Computed values

According to r²SCAN, the (10-10) surface of In2Sc3Mg [P-3m1] (d_slab = 12.9 Å) has a specific surface energy of 1.3 J/m².
At the r²SCAN level, the (11-20) surface of MnTlSbI6 [P312] (d_slab = 7.5 Å) shows a specific surface energy of 0.1 J/m².
According to HSE06, the (100) surface of Hg2CdS3 [Imm2] (d_slab = 4.1 Å) has an electron affinity (EA) of 3.9 eV.
According to r2SCAN+rVV10, the (001) surface of FeMn2 [C2/c] (d_slab = 5.9 Å) (remark: doubtful) has an average DOS within approximately ±0.2 eV of the Fermi level of 1.702 states/eV per atom.